First-principles data

formula	symmetry	functional	min. optical phonon freq. at Γ (imag. as negative) [cm⁻¹]
monoclinic Nb2Cu	P2_1/m, No. 11	PBEsol	90.43